At the r2SCAN+rVV10 level, TaTlBr₆ (space group C2/c, monoclinic) shows a formation energy of -1.0 eV per atom.
According to r2SCAN meta-GGA, Sr3Zn9In2 (space group Immm) has a resistivity times mean free path along worst axis of 18.2 ×10⁻¹⁶ Ω m².
According to r2SCAN+rVV10, Sn₂SrP₂ (space group R-3m, rhombohedral) has an elastic constant (C11) of 115 GPa, an elastic constant (C12) of 31.1 GPa, an elastic constant (C13) of 29.2 GPa, an elastic constant (C33) of 67.3 GPa, an elastic constant (C44) of 50.9 GPa and an elastic constant (C14) of -21.9 GPa.
At the HSE06 hybrid DFT level, C14H10ClNO6 (space group P-1) shows a theoretical band gap of 4.2 eV.
At the r2SCAN+rVV10 level, ordered Rb₀.₂₅Na₀.₇₅CaBr₃ (space group Im-3, cubic) shows an electrons per atom (filled shells, Rb 4p) of 6.0, a band centre from the valence band top (filled shells, Rb 4p) of -9.00 eV, an electrons per atom (filled shells, Br 4p) of 5.8 and a band centre from the valence band top (filled shells, Br 4p) of -0.97 eV.
According to r2SCAN+rVV10, C12H12CoS (space group C2) has an electron mass (along a) of 2.6 m_e and an electron mass (along b) of 13 m_e.
According to r2SCAN meta-GGA, GaZn₂Y₂ (space group Cmmm, orthorhombic) has a permittivity at 633 nm (ε1) of -0.36 and a permittivity at 633 nm (ε2) of 13.
According to r2SCAN+rVV10, NpY₃Na₄Se₈ (space group R-3m, rhombohedral) has an energy above hull of 3 meV/atom, a cohesive energy of 4.68 eV/atom, a density of 4.99 g/cm³ and a formation energy with spin-orbit coupling of -1.913 eV/atom.
According to r2SCAN meta-GGA, CaAl2SiN4 (space group Pmn21) has a distance to the next valence band of 0.15 eV.
According to r2SCAN+rVV10, Ca2Zr2BiSb (space group P4mm) has a unscreened plasma energy of free electrons of 2.59 eV, a least unscreened plasma energy over polarisations of 0.50 eV, a lowest plasmon of 14.65 eV, a sunlight absorbed by an opaque piece of 58 %, a daylight through a 10 nm film of 40 % and a width of hyperbolic range of 0.25 eV.
At the r2SCAN meta-GGA level, Ir₃RuLa₂ (space group P6₃/mmc, hexagonal) shows a reflectance (450 nm) of 58 %, a reflectance (550 nm) of 60 %, a reflectance (633 nm) of 63 % and a reflectance (650 nm) of 63 %.
According to r2SCAN+rVV10, Cs2Mg3S4 (space group Ibam) has a nearest neighbours (Mg–S) of 2.43 Å and a nearest neighbours (Cs–S) of 3.58 Å.
At the r2SCAN meta-GGA level, CsAs₄F₁₃ (space group I-4, tetragonal) shows an electrons per atom (filled shells, F 2p) of 5.6 and a band centre from the valence band top (filled shells, F 2p) of -3.20 eV.
At the r2SCAN meta-GGA level, W2Rh3Pt3 (space group Pm) shows a shear modulus of 111 GPa, a Young's modulus of 296 GPa, a Poisson ratio of 0.34, a density of 17.9 g/cm³, a hydrostatic bulk modulus of 306 GPa and a universal anisotropy index of 0.40.
At the r2SCAN+U+rVV10 level, MnCdRbBr₅ (space group C2/c, monoclinic) shows a mean Bader basin volume (Rb) of 28.9 Å³, a mean Bader basin volume (Cd) of 17.4 Å³, a mean Bader basin volume (Mn) of 15.2 Å³ and a mean Bader basin volume (Br) of 40.1 Å³.
At the r2SCAN meta-GGA level, Al₃Ba₂O₆F (space group P-1, triclinic) shows an energy above hull of 2 meV/atom, a cohesive energy of 6.16 eV/atom and a density of 4.27 g/cm³.